ωB97M-V/SMD//B3LYP-D4 run on GaCl2(H2O)-AsH2 cluster (model of GaAs) at the intermediate of Ga-As bond scission by H3O⁺ acid hydrolysis in water, 3 further explicit waters, etchant at 1 mol/L, hydrolysis; at this point: with the bond whole and no new group other than water on the metal finished: Ga-As WBO (bond to leaving group) = 0.60, IAO atomic charge on the departing As atom = 0.37 e